## SiH2Cl2 adsorbed on Si-terminated C54-TiSi2(111) precovered with 5.9 I per nm², 1.36 nm² cell
r2SCAN+rVV10//rev-vdW-DF2 results
remark: the same calculation in rev-vdW-DF2 missed its lab check on clean surfaces; the surface itself rearranges; the layer rearranges into a lower form than its reference; an adsorbed state may be short-lived; it binds differently on the clean surface
change in adsorption energy relative to the clean surface (positive = weaker binding): 0.04 eV